According to r²SCAN, V2H in P42/mmc has a formation energy per atom of -0.1 eV atom⁻¹. At the r²SCAN level, Fe₂VO₄ (vanadium ferrite) in R3m shows a formation energy per atom of -1.9 eV atom⁻¹. At the GGA-PBE level, CCrRh₆Zr in F4̄3m shows a formation energy per atom of -0.3 eV atom⁻¹. At the r²SCAN+U level, AsMoO₉Si₂ in Pc shows a formation energy per atom of -2.3 eV atom⁻¹. According to r²SCAN, Al₄CoSc₂Si₂ in I4/mmm has a formation energy per atom of -0.6 eV atom⁻¹. At the r²SCAN+U level, Li₂FeSiO₄ (lithium iron orthosilicate) in P2/c shows a formation energy per atom of -2.4 eV atom⁻¹. According to GGA-PBE, C₂CrMn₂ in Pnma (ISPIN = 1) has a formation energy per atom of 0.0 eV atom⁻¹. According to r²SCAN, CoGe₂ (cobalt digermanide) in Cmce has a formation energy per atom of 0.0 eV atom⁻¹.